* F<sub>6</sub>InScSn [#156]: r2SCAN+rVV10 area-normalized exfoliation energy 17.2 meV Å⁻², per-atom exfoliation energy 59 meV per atom, exfoliation energy E<sub>exf</sub> with the layer frozen at its bulk geometry 22.9 meV Å⁻², vacuum level shift ΔE<sub>vac</sub> across the layer 1.11 eV
* gallium(II) sulfide [#160]: r2SCAN+rVV10 area-normalized exfoliation energy 15.4 meV Å⁻², per-atom exfoliation energy 43 meV per atom, ionisation energy I of the free-standing layer 6.49 eV, χ (monolayer) 3.69 eV
* ClRhTe [#12]: r2SCAN+rVV10 area-normalized exfoliation energy 19.2 meV Å⁻², per-atom exfoliation energy 78 meV per atom, ionisation energy I of the free-standing layer 5.76 eV, χ (monolayer) 4.37 eV
* H<sub>2</sub>ILa [#166]: r2SCAN+rVV10 area-normalized exfoliation energy 14.8 meV Å⁻², per-atom exfoliation energy 27 meV per atom, ionisation energy I of the free-standing layer 6.34 eV
* I<sub>6</sub>MnPa [#12]: r2SCAN+U+rVV10 area-normalized exfoliation energy 13.3 meV Å⁻², per-atom exfoliation energy 84 meV per atom, ionisation energy I of the free-standing layer 5.31 eV
* Nb<sub>2</sub>PdS<sub>4</sub>Se<sub>2</sub> [#12]: r2SCAN+rVV10 area-normalized exfoliation energy 22.1 meV Å⁻², per-atom exfoliation energy 75 meV per atom, Fermi-level DOS of the isolated layer 0.17 per eV per atom, monolayer band overlap 0.26 eV, work function of the layer 5.56 eV
* CrSe<sub>4</sub>Ti [#10]: r2SCAN+rVV10 area-normalized exfoliation energy 19.7 meV Å⁻², per-atom exfoliation energy 69 meV per atom, exfoliation energy relative to a lower-energy bulk stacking 22.2 meV Å⁻², Fermi-level DOS of the isolated layer 0.31 per eV per atom, work function of the layer 5.93 eV
* MnPdO6 [P1]: r2SCAN+rVV10 area-normalized exfoliation energy 22.8 meV Å⁻², per-atom exfoliation energy 61 meV per atom, vacuum level shift ΔE<sub>vac</sub> across the layer 0.42 eV, out-of-plane distance between a layer's outermost nuclei 2.14 angstrom
* SeTeZr [#12]: r2SCAN+rVV10 area-normalized exfoliation energy 19.4 meV Å⁻², per-atom exfoliation energy 85 meV per atom, ionisation energy I of the free-standing layer 5.14 eV
* copper sulfate [#11]: r2SCAN+rVV10 area-normalized exfoliation energy 16.7 meV Å⁻², per-atom exfoliation energy 44 meV per atom, ionisation energy I of the free-standing layer 7.79 eV, χ (monolayer) 6.23 eV
* Ta2Te2Se [C2/m]: r2SCAN+rVV10 area-normalized exfoliation energy 24.2 meV Å⁻², per-atom exfoliation energy 86 meV per atom, Fermi-level DOS of the isolated layer 0.24 per eV per atom, monolayer band overlap 0.10 eV, work function of the layer 4.86 eV
* Cl<sub>2</sub>IIn [#12]: r2SCAN+rVV10 area-normalized exfoliation energy 11.4 meV Å⁻², per-atom exfoliation energy 56 meV per atom, ionisation energy I of the free-standing layer 7.35 eV
* MnNbTe<sub>4</sub> [#10]: r2SCAN+rVV10 area-normalized exfoliation energy 22.6 meV Å⁻², per-atom exfoliation energy 98 meV per atom, exfoliation energy relative to a lower-energy bulk stacking 23.0 meV Å⁻², Fermi-level DOS of the isolated layer 0.35 per eV per atom, work function of the layer 4.94 eV
* Ag<sub>3</sub>Cl<sub>8</sub>Rb<sub>2</sub> [#123]: r2SCAN+rVV10 area-normalized exfoliation energy 12.3 meV Å⁻², per-atom exfoliation energy 23 meV per atom, exfoliation energy relative to a lower-energy bulk stacking 30.4 meV Å⁻², Fermi-level DOS of the isolated layer 0.21 per eV per atom, work function of the layer 6.75 eV
* Ba<sub>2</sub>RhSn [#160]: r2SCAN+rVV10 area-normalized exfoliation energy 28.4 meV Å⁻², per-atom exfoliation energy 132 meV per atom, Fermi-level DOS of the isolated layer 0.71 per eV per atom, work function of the layer 2.47 eV, net moment μ<sub>net</sub> of the free-standing layer 0.47 μB per formula unit
* gallium telluride [#166]: r2SCAN+rVV10 area-normalized exfoliation energy 15.2 meV Å⁻², per-atom exfoliation energy 55 meV per atom, ionisation energy I of the free-standing layer 5.49 eV